DFT results

Task: estimate the DFT-r2SCAN result for ScZr2Sn [No. 123].
Answer: volume 22.3 Å³ per atom

Q: What does DFT-r2SCAN give for BiGaO2S [No. 99]?
A: The volume is 16.1 Å³ per atom.